* Rh5In6 (001) surface (Immm, #71), 20.3 Å film: DFT-HSE06 (remark: doubtful: it includes the strain energy of another functional's geometry) surface energy 1.17 J/m²
* ordered RbCuMnTe1.5S0.5 (C2, #5): PET-OMat-S (machine-learned potential) (remark: not the ground state) volume 28.2 Å³ per atom
* ordered W0.5Mo0.5S1.5Te0.5 (R3m, #160), neutral antisite S on the Mo sublattice (S_Mo), 24-atom cell, from the pure elements: rev-vdW-DF2 (remark: doubtful: it includes the strain energy of another functional's geometry) defect formation energy 4.10 eV
* α-PbO2-type GeO2, P on the O site (P_O), 1 in 16: DFT-r2SCAN lattice constant a 4.443 Å, lattice constant b 5.611 Å, lattice constant c 4.896 Å, mean distance from the doped site to its 3 nearest neighbours 2.049 Å, change in volume per atom 11.16 %